| Crystal | Space group | Case | Method | Theoretical band gap [eV] | expt. |
|---|---|---|---|---|---|
| In2GaAlP4 | P3m1 | ordered, space group P3m1, 30% unlike pairs | HSE06@PBE | 1.44 | Al0.25Ga0.25In0.5P (alloy, F-43m): band gap 2.25 eV (disordered alloy, at direct-indirect crossover composition) |